Computed values

r2SCAN with HSE06 band edges predicts that interstitial O in Cd3SiO5 in P4/nmm (in the growth that favours it most) has a formation energy with Fermi level at valence band top (charge +2) of 0.73 eV and a formation energy with Fermi level at valence band top (charge +1) of 0.34 eV. r2SCAN with HSE06 band edges gives Hf incorporated on the Li sublattice (HfLi) in LiNbO3-type LiTaO3 (in the growth that favours it most) (remark: further charges may be stable) a formation energy with Fermi level at valence band top (charge +3) of -11.73 eV and a formation energy with Fermi level at valence band top (charge +2) of -6.85 eV. r2SCAN with HSE06 band edges gives interstitial Zn (Zn_i) in LiNbO3-type ZnSnO3 (in the growth that favours it most) (remark: further charges may be stable) a formation energy with Fermi level at valence band top (charge +1) of -0.82 eV. r2SCAN with HSE06 band edges gives Si incorporated on the vanadium sublattice (Si_V) in monoclinic AlV3O9 in No. 15 (site 4e at 0 0.49 0.25, in the growth that favours it most) (remark: further charges may be stable) a formation energy with Fermi level at valence band top (charge 0) of 1.92 eV and a formation energy with Fermi level at valence band top (charge -1) of 3.71 eV. r2SCAN+rVV10 with HSE06 band edges gives interstitial Ga (Ga_i) in chalcopyrite AgGaSe2 in No. 122 (in the growth that favours it most) (remark: further charges may be stable) a formation energy with Fermi level at valence band top (charge +3) of 0.68 eV, a formation energy with Fermi level at valence band top (charge +2) of 1.34 eV and a formation energy with Fermi level at valence band top (charge +1) of 1.40 eV. r2SCAN with HSE06 band edges predicts that Mn incorporated on the Hf sublattice (MnHf) in monoclinic HfGe2O6 in No. 15 (in the growth that favours it most) (remark: further charges may be stable) has a formation energy with Fermi level at valence band top (charge 0) of 1.09 eV. r2SCAN with HSE06 band edges gives a missing Nb atom (VNb) in monoclinic Ca4Nb2O9 in No. 14 (site 4e at 0.33 0.51 0.16, in the growth that favours it most) a formation energy with Fermi level at valence band top (charge +3) of 1.48 eV, a formation energy with Fermi level at valence band top (charge +2) of 2.98 eV, a formation energy with Fermi level at valence band top (charge 0) of 6.39 eV, a formation energy with Fermi level at valence band top (charge -1) of 7.88 eV, a formation energy with Fermi level at valence band top (charge -2) of 9.64 eV and a formation energy with Fermi level at valence band top (charge -3) of 11.70 eV. r2SCAN with HSE06 band edges predicts that Ni incorporated on the Ti sublattice (NiTi) in rhombohedral BaTiO3 (in the growth that favours it most) has a formation energy with Fermi level at valence band top (charge +2) of 0.18 eV. r2SCAN with HSE06 band edges gives Al incorporated on the Si sublattice (AlSi) in K2NiF4-type Ca2SiO4 in No. 139 (in the growth that favours it most) (remark: further charges may be stable) a formation energy with Fermi level at valence band top (charge 0) of -0.01 eV and a formation energy with Fermi level at valence band top (charge -1) of 0.79 eV. r2SCAN with HSE06 band edges predicts that Mn on In's site in InN in F-43m (in equilibrium with the phases into which the crystal would decompose) (remark: further charges may be stable) has a formation energy with Fermi level at valence band top (charge +2) of -0.44 eV. r2SCAN with HSE06 band edges gives interstitial Ba in Ba3NF3 in P21/m (in equilibrium with the phases into which the crystal would decompose) a formation energy with Fermi level at valence band top (charge +2) of -0.98 eV. r2SCAN with HSE06 band edges predicts that Er incorporated on the Hf sublattice (ErHf) in monoclinic HfO2 (in the growth that favours it most) has a formation energy with Fermi level at valence band top (charge +1) of 1.23 eV, a formation energy with Fermi level at valence band top (charge 0) of 1.77 eV and a formation energy with Fermi level at valence band top (charge -1) of 2.55 eV.